Relaxed structures from a DFT study of BHOC(CF3)(CHC(CF3)(O)) adsorbed on Ir(100)

They can include metastable forms and reference structures, such as a clean host or a free molecule. Learned potentials proposed many of the starting structures, and made any amorphous part.

A slab (BC5F6H2Ir125O2), relaxed in rev-vdW-DF2 with the first 75 atoms held:
141
Lattice="13.643 0 0 0 13.643 0 0 0 25" pbc="T T F"
Ir 0 0 6
Ir 2.729 0 6
Ir 5.457 0 6
Ir 8.186 0 6
Ir 10.914 0 6
Ir 0 2.729 6
Ir 2.729 2.729 6
Ir 5.457 2.729 6
Ir 8.186 2.729 6
Ir 10.914 2.729 6
Ir 0 5.457 6
Ir 2.729 5.457 6
Ir 5.457 5.457 6
Ir 8.186 5.457 6
Ir 10.914 5.457 6
Ir 0 8.186 6
Ir 2.729 8.186 6
Ir 5.457 8.186 6
Ir 8.186 8.186 6
Ir 10.914 8.186 6
Ir 0 10.914 6
Ir 2.729 10.914 6
Ir 5.457 10.914 6
Ir 8.186 10.914 6
Ir 10.914 10.914 6
Ir 1.364 1.364 7.929
Ir 4.093 1.364 7.929
Ir 6.822 1.364 7.929
Ir 9.55 1.364 7.929
Ir 12.279 1.364 7.929
Ir 1.364 4.093 7.929
Ir 4.093 4.093 7.929
Ir 6.822 4.093 7.929
Ir 9.55 4.093 7.929
Ir 12.279 4.093 7.929
Ir 1.364 6.822 7.929
Ir 4.093 6.822 7.929
Ir 6.822 6.822 7.929
Ir 9.55 6.822 7.929
Ir 12.279 6.822 7.929
Ir 1.364 9.55 7.929
Ir 4.093 9.55 7.929
Ir 6.822 9.55 7.929
Ir 9.55 9.55 7.929
Ir 12.279 9.55 7.929
Ir 1.364 12.279 7.929
Ir 4.093 12.279 7.929
Ir 6.822 12.279 7.929
Ir 9.55 12.279 7.929
Ir 12.279 12.279 7.929
Ir 0 0 9.859
Ir 2.729 0 9.859
Ir 5.457 0 9.859
Ir 8.186 0 9.859
Ir 10.914 0 9.859
Ir 0 2.729 9.859
Ir 2.729 2.729 9.859
Ir 5.457 2.729 9.859
Ir 8.186 2.729 9.859
Ir 10.914 2.729 9.859
Ir 0 5.457 9.859
Ir 2.729 5.457 9.859
Ir 5.457 5.457 9.859
Ir 8.186 5.457 9.859
Ir 10.914 5.457 9.859
Ir 0 8.186 9.859
Ir 2.729 8.186 9.859
Ir 5.457 8.186 9.859
Ir 8.186 8.186 9.859
Ir 10.914 8.186 9.859
Ir 0 10.914 9.859
Ir 2.729 10.914 9.859
Ir 5.457 10.914 9.859
Ir 8.186 10.914 9.859
Ir 10.914 10.914 9.859
Ir 1.366 1.36 11.805
Ir 4.111 1.383 11.837
Ir 6.821 1.368 11.829
Ir 9.536 1.38 11.824
Ir 12.279 1.36 11.802
Ir 1.364 4.093 11.803
Ir 4.091 4.066 11.829
Ir 6.828 4.088 11.833
Ir 9.545 4.098 11.835
Ir 12.277 4.095 11.803
Ir 1.361 6.824 11.807
Ir 4.077 6.834 11.8
Ir 6.837 6.828 11.818
Ir 9.552 6.818 11.817
Ir 12.281 6.825 11.802
Ir 6.823 9.547 11.811
Ir 1.363 9.554 11.809
Ir 4.089 9.551 11.81
Ir 9.552 9.551 11.807
Ir 12.281 9.555 11.806
Ir 1.361 12.278 11.808
Ir 4.089 12.278 11.8
Ir 6.82 12.273 11.801
Ir 9.554 12.278 11.802
Ir 12.278 12.279 11.809
Ir 0 0.001 13.627
Ir 2.699 2.724 13.635
Ir 10.94 2.722 13.62
Ir 13.641 2.73 13.625
Ir 0 5.457 13.626
Ir 2.713 5.459 13.619
Ir 5.439 5.488 13.617
Ir 10.941 5.462 13.626
Ir 2.721 8.188 13.627
Ir 5.45 8.194 13.629
Ir 8.194 8.201 13.629
Ir 10.924 8.192 13.623
Ir 13.641 8.187 13.628
Ir -0.001 10.915 13.628
Ir 2.729 10.918 13.628
Ir 5.457 10.912 13.627
Ir 8.187 10.912 13.626
Ir 10.913 10.915 13.628
Ir 2.725 13.64 13.629
Ir 5.445 13.608 13.622
Ir 8.191 13.609 13.62
Ir 10.917 13.641 13.626
Ir 5.426 2.737 13.723
Ir 8.18 5.49 13.724
Ir 8.227 2.661 13.781
O 5.988 2.822 15.665
C 8.258 3.81 15.728
B 5.505 5.711 15.675
C 7.328 2.686 15.757
C 7.926 5.256 15.811
H 9.252 3.571 16.116
H 4.517 5.912 16.332
O 6.668 5.563 16.362
F 10.214 5.737 16.442
F 7.053 0.418 16.508
C 8.911 6.008 16.734
F 8.742 7.343 16.671
F 9.024 1.323 16.801
C 7.695 1.58 16.764
F 7.322 1.981 18.002
F 8.723 5.631 18.019

A slab (BC5F6H2Ir125O2), relaxed in rev-vdW-DF2 with the first 75 atoms held:
141
Lattice="13.643 0 0 0 13.643 0 0 0 25" pbc="T T F"
Ir 0 0 6
Ir 2.729 0 6
Ir 5.457 0 6
Ir 8.186 0 6
Ir 10.914 0 6
Ir 0 2.729 6
Ir 2.729 2.729 6
Ir 5.457 2.729 6
Ir 8.186 2.729 6
Ir 10.914 2.729 6
Ir 0 5.457 6
Ir 2.729 5.457 6
Ir 5.457 5.457 6
Ir 8.186 5.457 6
Ir 10.914 5.457 6
Ir 0 8.186 6
Ir 2.729 8.186 6
Ir 5.457 8.186 6
Ir 8.186 8.186 6
Ir 10.914 8.186 6
Ir 0 10.914 6
Ir 2.729 10.914 6
Ir 5.457 10.914 6
Ir 8.186 10.914 6
Ir 10.914 10.914 6
Ir 1.364 1.364 7.929
Ir 4.093 1.364 7.929
Ir 6.822 1.364 7.929
Ir 9.55 1.364 7.929
Ir 12.279 1.364 7.929
Ir 1.364 4.093 7.929
Ir 4.093 4.093 7.929
Ir 6.822 4.093 7.929
Ir 9.55 4.093 7.929
Ir 12.279 4.093 7.929
Ir 1.364 6.822 7.929
Ir 4.093 6.822 7.929
Ir 6.822 6.822 7.929
Ir 9.55 6.822 7.929
Ir 12.279 6.822 7.929
Ir 1.364 9.55 7.929
Ir 4.093 9.55 7.929
Ir 6.822 9.55 7.929
Ir 9.55 9.55 7.929
Ir 12.279 9.55 7.929
Ir 1.364 12.279 7.929
Ir 4.093 12.279 7.929
Ir 6.822 12.279 7.929
Ir 9.55 12.279 7.929
Ir 12.279 12.279 7.929
Ir 0 0 9.859
Ir 2.729 0 9.859
Ir 5.457 0 9.859
Ir 8.186 0 9.859
Ir 10.914 0 9.859
Ir 0 2.729 9.859
Ir 2.729 2.729 9.859
Ir 5.457 2.729 9.859
Ir 8.186 2.729 9.859
Ir 10.914 2.729 9.859
Ir 0 5.457 9.859
Ir 2.729 5.457 9.859
Ir 5.457 5.457 9.859
Ir 8.186 5.457 9.859
Ir 10.914 5.457 9.859
Ir 0 8.186 9.859
Ir 2.729 8.186 9.859
Ir 5.457 8.186 9.859
Ir 8.186 8.186 9.859
Ir 10.914 8.186 9.859
Ir 0 10.914 9.859
Ir 2.729 10.914 9.859
Ir 5.457 10.914 9.859
Ir 8.186 10.914 9.859
Ir 10.914 10.914 9.859
Ir 1.366 1.366 11.806
Ir 4.093 1.362 11.811
Ir 6.821 1.368 11.809
Ir 9.548 1.37 11.807
Ir 12.279 1.369 11.804
Ir 1.366 4.096 11.811
Ir 4.093 4.091 11.81
Ir 6.823 4.09 11.809
Ir 9.547 4.091 11.803
Ir 12.284 4.093 11.805
Ir 1.354 6.818 11.823
Ir 4.106 6.808 11.806
Ir 6.824 6.811 11.796
Ir 9.562 6.835 11.819
Ir 12.279 6.828 11.825
Ir 6.821 9.55 11.804
Ir 12.274 9.54 11.816
Ir 1.36 9.558 11.816
Ir 4.098 9.554 11.804
Ir 9.551 9.551 11.833
Ir 1.359 12.283 11.823
Ir 4.09 12.281 11.811
Ir 6.82 12.29 11.795
Ir 9.555 12.278 11.815
Ir 12.271 12.27 11.832
Ir 0.005 0.023 13.632
Ir 2.727 0.002 13.631
Ir 8.181 0.004 13.628
Ir 10.911 0.038 13.626
Ir 0.003 2.729 13.63
Ir 2.729 2.727 13.63
Ir 5.456 2.728 13.628
Ir 8.184 2.731 13.629
Ir 10.914 2.738 13.626
Ir 0.002 5.441 13.637
Ir 10.913 5.436 13.624
Ir 2.735 5.456 13.629
Ir 5.461 5.455 13.627
Ir 8.186 5.458 13.628
Ir 2.746 8.204 13.627
Ir 5.468 8.181 13.619
Ir 8.164 8.177 13.621
Ir 2.735 10.904 13.648
Ir 5.463 10.918 13.622
Ir 8.147 10.927 13.62
Ir 5.456 13.641 13.628
Ir 10.921 8.077 13.695
Ir 0.025 8.185 13.711
Ir 13.634 10.907 13.675
Ir 10.884 11.038 13.746
O 10.791 9.538 15.256
B 2.622 9.144 15.513
C 0.15 8.849 15.75
C 13.167 10.233 15.659
C 11.702 10.456 15.668
O 1.467 9.049 16.236
H 3.606 9.43 16.152
H 0.031 10.936 16.336
F 11.91 7.563 16.612
F 9.855 11.556 16.743
F 0.262 6.703 16.797
C 13.213 7.866 16.801
C 11.171 11.302 16.841
F 11.832 12.479 16.919
F 13.316 8.398 18.042
F 11.375 10.636 18.003

A slab (BC5F6H2Ir125O2), relaxed in rev-vdW-DF2 with the first 75 atoms held:
141
Lattice="13.643 0 0 0 13.643 0 0 0 25" pbc="T T F"
Ir 0 0 6
Ir 2.729 0 6
Ir 5.457 0 6
Ir 8.186 0 6
Ir 10.914 0 6
Ir 0 2.729 6
Ir 2.729 2.729 6
Ir 5.457 2.729 6
Ir 8.186 2.729 6
Ir 10.914 2.729 6
Ir 0 5.457 6
Ir 2.729 5.457 6
Ir 5.457 5.457 6
Ir 8.186 5.457 6
Ir 10.914 5.457 6
Ir 0 8.186 6
Ir 2.729 8.186 6
Ir 5.457 8.186 6
Ir 8.186 8.186 6
Ir 10.914 8.186 6
Ir 0 10.914 6
Ir 2.729 10.914 6
Ir 5.457 10.914 6
Ir 8.186 10.914 6
Ir 10.914 10.914 6
Ir 1.364 1.364 7.929
Ir 4.093 1.364 7.929
Ir 6.822 1.364 7.929
Ir 9.55 1.364 7.929
Ir 12.279 1.364 7.929
Ir 1.364 4.093 7.929
Ir 4.093 4.093 7.929
Ir 6.822 4.093 7.929
Ir 9.55 4.093 7.929
Ir 12.279 4.093 7.929
Ir 1.364 6.822 7.929
Ir 4.093 6.822 7.929
Ir 6.822 6.822 7.929
Ir 9.55 6.822 7.929
Ir 12.279 6.822 7.929
Ir 1.364 9.55 7.929
Ir 4.093 9.55 7.929
Ir 6.822 9.55 7.929
Ir 9.55 9.55 7.929
Ir 12.279 9.55 7.929
Ir 1.364 12.279 7.929
Ir 4.093 12.279 7.929
Ir 6.822 12.279 7.929
Ir 9.55 12.279 7.929
Ir 12.279 12.279 7.929
Ir 0 0 9.859
Ir 2.729 0 9.859
Ir 5.457 0 9.859
Ir 8.186 0 9.859
Ir 10.914 0 9.859
Ir 0 2.729 9.859
Ir 2.729 2.729 9.859
Ir 5.457 2.729 9.859
Ir 8.186 2.729 9.859
Ir 10.914 2.729 9.859
Ir 0 5.457 9.859
Ir 2.729 5.457 9.859
Ir 5.457 5.457 9.859
Ir 8.186 5.457 9.859
Ir 10.914 5.457 9.859
Ir 0 8.186 9.859
Ir 2.729 8.186 9.859
Ir 5.457 8.186 9.859
Ir 8.186 8.186 9.859
Ir 10.914 8.186 9.859
Ir 0 10.914 9.859
Ir 2.729 10.914 9.859
Ir 5.457 10.914 9.859
Ir 8.186 10.914 9.859
Ir 10.914 10.914 9.859
Ir 1.365 1.365 11.812
Ir 4.091 1.365 11.808
Ir 6.819 1.368 11.806
Ir 9.555 1.365 11.803
Ir 12.281 1.362 11.807
Ir 1.356 4.081 11.809
Ir 4.103 4.092 11.825
Ir 9.533 4.106 11.833
Ir 12.277 4.085 11.799
Ir 1.361 6.827 11.809
Ir 4.094 6.832 11.81
Ir 6.821 6.81 11.8
Ir 9.555 6.822 11.813
Ir 12.281 6.825 11.805
Ir 1.36 9.558 11.808
Ir 4.095 9.551 11.829
Ir 6.818 9.558 11.815
Ir 9.55 9.557 11.814
Ir 12.279 9.557 11.8
Ir 1.365 12.278 11.811
Ir 4.092 12.278 11.81
Ir 6.822 12.28 11.807
Ir 9.551 12.279 11.809
Ir 12.279 12.281 11.81
Ir 6.835 4.103 11.85
Ir 0.001 0 13.629
Ir 2.729 0 13.631
Ir 5.457 0.001 13.63
Ir 8.186 0.001 13.628
Ir 10.915 0.001 13.628
Ir 2.726 2.728 13.631
Ir 5.456 2.71 13.636
Ir 8.194 2.697 13.634
Ir 10.917 2.725 13.63
Ir 13.64 2.728 13.628
Ir 2.715 5.486 13.641
Ir 10.947 5.453 13.623
Ir 13.637 5.454 13.622
Ir 10.926 8.188 13.627
Ir 13.632 8.193 13.625
Ir 0 10.914 13.63
Ir 2.728 10.915 13.632
Ir 5.456 10.932 13.634
Ir 8.188 10.926 13.63
Ir 10.917 10.914 13.628
Ir 8.209 5.441 13.701
Ir 5.414 5.462 13.696
Ir 2.726 8.18 13.652
Ir 5.499 8.169 13.678
Ir 8.174 8.198 13.66
B 2.879 6.62 15.465
O 8.193 6.125 15.581
C 6.132 7.428 15.625
C 7.649 7.382 15.6
C 5.317 6.144 15.733
H 1.899 6.952 16.094
O 4.034 6.545 16.189
H 5.751 8.203 16.307
F 6.713 4.233 16.473
F 9.642 8.227 16.643
C 8.295 8.201 16.738
F 7.848 9.483 16.745
C 5.678 5.036 16.782
F 4.609 4.22 16.952
F 7.988 7.663 17.94
F 5.949 5.613 17.977

A slab (BC5F6H2Ir125O2), relaxed in rev-vdW-DF2 with the first 75 atoms held:
141
Lattice="13.643 0 0 0 13.643 0 0 0 25" pbc="T T F"
Ir 0 0 6
Ir 2.729 0 6
Ir 5.457 0 6
Ir 8.186 0 6
Ir 10.914 0 6
Ir 0 2.729 6
Ir 2.729 2.729 6
Ir 5.457 2.729 6
Ir 8.186 2.729 6
Ir 10.914 2.729 6
Ir 0 5.457 6
Ir 2.729 5.457 6
Ir 5.457 5.457 6
Ir 8.186 5.457 6
Ir 10.914 5.457 6
Ir 0 8.186 6
Ir 2.729 8.186 6
Ir 5.457 8.186 6
Ir 8.186 8.186 6
Ir 10.914 8.186 6
Ir 0 10.914 6
Ir 2.729 10.914 6
Ir 5.457 10.914 6
Ir 8.186 10.914 6
Ir 10.914 10.914 6
Ir 1.364 1.364 7.929
Ir 4.093 1.364 7.929
Ir 6.822 1.364 7.929
Ir 9.55 1.364 7.929
Ir 12.279 1.364 7.929
Ir 1.364 4.093 7.929
Ir 4.093 4.093 7.929
Ir 6.822 4.093 7.929
Ir 9.55 4.093 7.929
Ir 12.279 4.093 7.929
Ir 1.364 6.822 7.929
Ir 4.093 6.822 7.929
Ir 6.822 6.822 7.929
Ir 9.55 6.822 7.929
Ir 12.279 6.822 7.929
Ir 1.364 9.55 7.929
Ir 4.093 9.55 7.929
Ir 6.822 9.55 7.929
Ir 9.55 9.55 7.929
Ir 12.279 9.55 7.929
Ir 1.364 12.279 7.929
Ir 4.093 12.279 7.929
Ir 6.822 12.279 7.929
Ir 9.55 12.279 7.929
Ir 12.279 12.279 7.929
Ir 0 0 9.859
Ir 2.729 0 9.859
Ir 5.457 0 9.859
Ir 8.186 0 9.859
Ir 10.914 0 9.859
Ir 0 2.729 9.859
Ir 2.729 2.729 9.859
Ir 5.457 2.729 9.859
Ir 8.186 2.729 9.859
Ir 10.914 2.729 9.859
Ir 0 5.457 9.859
Ir 2.729 5.457 9.859
Ir 5.457 5.457 9.859
Ir 8.186 5.457 9.859
Ir 10.914 5.457 9.859
Ir 0 8.186 9.859
Ir 2.729 8.186 9.859
Ir 5.457 8.186 9.859
Ir 8.186 8.186 9.859
Ir 10.914 8.186 9.859
Ir 0 10.914 9.859
Ir 2.729 10.914 9.859
Ir 5.457 10.914 9.859
Ir 8.186 10.914 9.859
Ir 10.914 10.914 9.859
Ir 4.105 1.349 11.827
Ir 1.367 1.366 11.803
Ir 6.823 1.356 11.831
Ir 9.545 1.368 11.829
Ir 12.292 1.356 11.806
Ir 1.361 4.097 11.808
Ir 4.089 4.095 11.798
Ir 6.822 4.096 11.812
Ir 9.542 4.099 11.815
Ir 12.284 4.097 11.812
Ir 1.364 6.825 11.81
Ir 4.085 6.825 11.803
Ir 6.821 6.823 11.803
Ir 9.551 6.82 11.812
Ir 12.277 6.822 11.814
Ir 1.361 9.549 11.808
Ir 6.821 9.545 11.8
Ir 12.279 9.55 11.809
Ir 4.088 9.552 11.799
Ir 9.553 9.55 11.802
Ir 1.367 12.275 11.804
Ir 4.108 12.3 11.834
Ir 6.823 12.28 11.825
Ir 9.535 12.298 11.829
Ir 12.276 12.277 11.809
Ir 2.705 0 13.634
Ir 0.007 2.727 13.624
Ir 2.722 2.731 13.624
Ir 10.912 2.74 13.649
Ir 5.431 2.765 13.616
Ir 0.003 5.46 13.628
Ir 2.729 5.456 13.627
Ir 5.449 5.473 13.618
Ir 8.179 5.47 13.628
Ir 10.915 5.463 13.635
Ir -0.001 8.186 13.629
Ir 2.729 8.19 13.627
Ir 5.456 8.183 13.623
Ir 8.184 8.184 13.625
Ir 10.911 8.19 13.629
Ir 0.001 10.915 13.628
Ir 2.725 10.913 13.628
Ir 5.445 10.881 13.62
Ir 8.191 10.88 13.619
Ir 10.916 10.91 13.627
Ir 0.006 13.641 13.625
Ir 10.941 13.641 13.625
Ir 5.43 0.003 13.71
Ir 8.169 2.744 13.696
Ir 8.242 13.583 13.811
O 5.957 0.165 15.647
B 10.656 3.119 15.675
C 8.333 0.917 15.781
C 8.28 2.418 15.778
C 7.276 13.565 15.779
H 9.252 0.56 16.255
F 5.93 2.773 16.32
O 9.489 2.916 16.349
H 11.592 3.468 16.348
F 6.717 11.331 16.486
C 7.207 3.054 16.692
F 7.328 4.396 16.727
F 8.793 11.957 16.767
C 7.511 12.391 16.753
F 7.349 2.592 17.955
F 7.211 12.81 18.006

A slab (Ir125), relaxed in rev-vdW-DF2 with the first 75 atoms held:
125
Lattice="13.643 0 0 0 13.643 0 0 0 20" pbc="T T F"
Ir 0 0 6
Ir 2.729 0 6
Ir 5.457 0 6
Ir 8.186 0 6
Ir 10.914 0 6
Ir 0 2.729 6
Ir 2.729 2.729 6
Ir 5.457 2.729 6
Ir 8.186 2.729 6
Ir 10.914 2.729 6
Ir 0 5.457 6
Ir 2.729 5.457 6
Ir 5.457 5.457 6
Ir 8.186 5.457 6
Ir 10.914 5.457 6
Ir 0 8.186 6
Ir 2.729 8.186 6
Ir 5.457 8.186 6
Ir 8.186 8.186 6
Ir 10.914 8.186 6
Ir 0 10.914 6
Ir 2.729 10.914 6
Ir 5.457 10.914 6
Ir 8.186 10.914 6
Ir 10.914 10.914 6
Ir 1.364 1.364 7.929
Ir 4.093 1.364 7.929
Ir 6.822 1.364 7.929
Ir 9.55 1.364 7.929
Ir 12.279 1.364 7.929
Ir 1.364 4.093 7.929
Ir 4.093 4.093 7.929
Ir 6.822 4.093 7.929
Ir 9.55 4.093 7.929
Ir 12.279 4.093 7.929
Ir 1.364 6.822 7.929
Ir 4.093 6.822 7.929
Ir 6.822 6.822 7.929
Ir 9.55 6.822 7.929
Ir 12.279 6.822 7.929
Ir 1.364 9.55 7.929
Ir 4.093 9.55 7.929
Ir 6.822 9.55 7.929
Ir 9.55 9.55 7.929
Ir 12.279 9.55 7.929
Ir 1.364 12.279 7.929
Ir 4.093 12.279 7.929
Ir 6.822 12.279 7.929
Ir 9.55 12.279 7.929
Ir 12.279 12.279 7.929
Ir 0 0 9.859
Ir 2.729 0 9.859
Ir 5.457 0 9.859
Ir 8.186 0 9.859
Ir 10.914 0 9.859
Ir 0 2.729 9.859
Ir 2.729 2.729 9.859
Ir 5.457 2.729 9.859
Ir 8.186 2.729 9.859
Ir 10.914 2.729 9.859
Ir 0 5.457 9.859
Ir 2.729 5.457 9.859
Ir 5.457 5.457 9.859
Ir 8.186 5.457 9.859
Ir 10.914 5.457 9.859
Ir 0 8.186 9.859
Ir 2.729 8.186 9.859
Ir 5.457 8.186 9.859
Ir 8.186 8.186 9.859
Ir 10.914 8.186 9.859
Ir 0 10.914 9.859
Ir 2.729 10.914 9.859
Ir 5.457 10.914 9.859
Ir 8.186 10.914 9.859
Ir 10.914 10.914 9.859
Ir 1.364 1.365 11.811
Ir 4.093 1.364 11.812
Ir 6.822 1.364 11.812
Ir 9.55 1.365 11.812
Ir 12.278 1.364 11.812
Ir 1.364 4.093 11.812
Ir 4.093 4.093 11.811
Ir 6.822 4.093 11.812
Ir 9.55 4.093 11.812
Ir 12.279 4.093 11.812
Ir 1.364 6.822 11.813
Ir 4.093 6.822 11.812
Ir 6.821 6.821 11.812
Ir 9.551 6.822 11.811
Ir 12.28 6.822 11.813
Ir 1.365 9.549 11.812
Ir 4.093 9.55 11.813
Ir 6.821 9.55 11.812
Ir 9.55 9.55 11.812
Ir 12.279 9.55 11.813
Ir 1.364 12.278 11.811
Ir 4.093 12.278 11.812
Ir 6.821 12.279 11.811
Ir 9.551 12.279 11.811
Ir 12.279 12.278 11.813
Ir 0 0 13.63
Ir 2.728 -0.001 13.629
Ir 5.458 -0.001 13.63
Ir 8.186 -0.001 13.63
Ir 10.914 0 13.631
Ir 0 2.728 13.629
Ir 2.728 2.729 13.629
Ir 5.457 2.729 13.629
Ir 8.186 2.729 13.63
Ir 10.915 2.729 13.631
Ir 0 5.457 13.63
Ir 2.729 5.457 13.63
Ir 5.457 5.457 13.63
Ir 8.186 5.457 13.63
Ir 10.914 5.458 13.63
Ir 0 8.186 13.631
Ir 2.729 8.186 13.631
Ir 5.457 8.186 13.63
Ir 8.186 8.186 13.629
Ir 10.914 8.186 13.63
Ir 0.001 10.914 13.631
Ir 2.728 10.915 13.631
Ir 5.457 10.915 13.63
Ir 8.186 10.915 13.63
Ir 10.914 10.914 13.63
